DFT results

Compound & Space group & System & Method & Remark & net μ$_{spin}$ per cell [μ_B] & Maximum spin magnetic moment on a single atom [μ_B] \\
\hline
Cd$_3$Hg$_3$S$_4$Te$_2$ & #156 & As$_{Te}$ center (site 1 of 2), 1/6 substitution & DFT (LDA) & doubtful & 0.112 & 0.035 \\
V2AgO6 & P-1 & neutral V-on-Ag antisite, 36-atom cell & MS1 & - & 0.000 & 0.307 \\
La$_4$MnOS$_6$ & #186 & N$_{O}$ center, 1/4 substitution & BEEF-vdW & not the ground state & 19 & 4.205 \\
NiTe2V2O10 & P-1 & neutral O vacancy (next to 1 Ni and 2 Te), 30-atom cell & DFT (r2SCAN) & - & 4 & 1.644 \\